Task: estimate the r²SCANh result for MgV2O5 (space group #63).
Answer: computed E_g 3.07 eV

Task: estimate the the study of a defect (r²SCAN+rVV10, against HSE06's band edges) result for a Cs interstitial in Sb2AsS2 (space group #12).
Answer: formation energy of the defect with the Fermi level at mid-gap, under growth conditions that favour it 4.40 eV and energy to form the interstitial from its elemental reservoir at a mid-gap Fermi level 1.83 eV

Q: What does r2SCAN meta-GGA give for ZnZr4N3 (space group #194)?
A: The computed E_g is 0.00 eV.

Q: What does r²SCAN+rVV10 give for a (010) slab of Ag2S3 (space group #43)?
A: The valence band maximum below the vacuum level is 5.29 eV.

Task: estimate the r2SCAN meta-GGA result for Hf5Al3C (space group P63/mcm).
Answer: modulus of rigidity 82 GPa and modulus of elasticity in tension 202 GPa

Q: What does r2SCAN meta-GGA give for Y15MoPt16P16 (space group #42)?
A: The density ρ is 9.30 g/cc, the decomposition energy ΔE_d (compound minus competing phases) is 38 meV atom⁻¹, the cohesive energy is 5.85 eV/atom and the total density of states (TDOS) at E_F is 0.35 per eV per atom.

Task: estimate the r2SCAN meta-GGA result for β-GaS (space group #194).
Answer: ΔH_f -0.78 eV/atom
In experiments on it, the formation enthalpy is -50 kcal/mol (298 K).

Q: What does RPBE against the same mixture relaxed again give for AuSi (space group #63) (compare: mixture)?
A: The ΔE_RPBE vs. competing-phase mixture is -60 meV atom⁻¹.